formula, system, method, remark, Si-VBM-referenced F 1s binding energy E_b with single-line calibration to experiment [eV]
Si4O5N2/Si(001), added F atom (bonded to 1 Si at 1.58 Å; 3.9 Å into the amorphous Si4O5N2 from the interface) at an O vacancy with added 2 F (charge 0; 1.5 Å into the amorphous Si4O5N2 from the interface) in a stack, r²SCAN ΔSCF on HSE06 geometries, atoms' shifts narrowly missed their lab check; one small model of the interface, 686.06